PtPdNi2Si4 in Pm, +2% biaxial strain in the (010) plane, other dimensions held by PW91 -> DOS within ~0.2 eV of E_F 0.361 states/eV per atom, strain energy E_s 12.17 meV/atom, ⟨σ_∥⟩ (tension positive) 6.623 GPa